{"compound": "MnAl2GeN4", "space_group": "Pmn21", "method": "r²SCAN", "formation energy from the elements [eV/atom]": -0.99}
{"compound": "AgBiCu15Ga8Al7Te32", "space_group": "P1", "method": "HSEsol", "formation energy from the elements [eV/atom]": -0.40}
{"compound": "Cu24Al7Sb", "space_group": "Pm-3m", "method": "DFT-LDA", "formation energy from the elements [eV/atom]": -0.15}
{"compound": "LiCoP2O7", "space_group": "P21", "method": "r2SCAN+U", "formation energy from the elements [eV/atom]": -2.22}
{"compound": "NaLiCa2Mn2V4(PO4)6", "space_group": "P1", "method": "r2SCAN+U", "formation energy from the elements [eV/atom]": -2.62}
{"compound": "Ca15Tc(O2)16", "space_group": "I4/mmm", "method": "r²SCAN", "formation energy from the elements [eV/atom]": -1.92}
{"compound": "GaV4Te4Se4", "space_group": "F-43m", "method": "r2SCAN+rVV10", "formation energy from the elements [eV/atom]": -0.73}
{"compound": "Zn2TiGeO6", "space_group": "R3", "method": "r²SCAN", "formation energy from the elements [eV/atom]": -2.18}
{"compound": "BaMgI4", "space_group": "I41/a", "method": "r2SCAN+rVV10", "formation energy from the elements [eV/atom]": -1.61}
{"compound": "NiPd2Te2", "space_group": "P321", "method": "r²SCAN", "formation energy from the elements [eV/atom]": -0.30}
{"compound": "GeSi4As", "space_group": "R-3m", "method": "r2SCAN+rVV10", "formation energy from the elements [eV/atom]": 0.02}
{"compound": "CuMgBeInTe4", "space_group": "I-4", "method": "r2SCAN+rVV10", "formation energy from the elements [eV/atom]": -0.51}
{"compound": "Li2Mg5Ga4Te12", "space_group": "P1", "method": "r²SCAN", "formation energy from the elements [eV/atom]": -0.76}
{"compound": "HfNbN2", "space_group": "P-3m1", "method": "GGA-PBEsol", "formation energy from the elements [eV/atom]": -1.43}
{"compound": "MnFe4PSe4", "space_group": "P2/c", "method": "r²SCAN", "formation energy from the elements [eV/atom]": -0.41}
{"compound": "InP3N6", "space_group": "I-42d", "method": "r²SCAN", "formation energy from the elements [eV/atom]": -0.46}